amorphous In-Ga-Zn-O (In:Ga:Zn = 4:2:3), O atom (bonded to 2 In and 2 Zn; 3.39 Å from the defect) at an O vacancy holding one H (charge +1; as H on metal; the missing O was bonded to 3 In and 1 Zn; nearest metals In at 1.9 Å, Zn at 2.0 Å, In at 2.5 Å, In at 3.1 Å and Zn at 3.5 Å)
functional: LAK on r2SCAN geometries
remark: such values missed their lab check; a learned potential made the glass
quadrupole coupling C_Q of ¹⁷O: -1.98 MHz

amorphous In-Ga-Zn-O (In:Ga:Zn = 4:1:1), O atom (bonded to 3 In and 1 Ga; 3.62 Å from the defect) at interstitial H (charge +1; as a hydroxyl; nearest metals In at 2.5 Å, In at 2.6 Å, In at 2.8 Å, Ga at 3.1 Å and In at 3.1 Å)
functional: HSE06 on r2SCAN geometries
remark: such values missed their lab check; a learned potential made the glass
quadrupole coupling C_Q of ¹⁷O: 2.60 MHz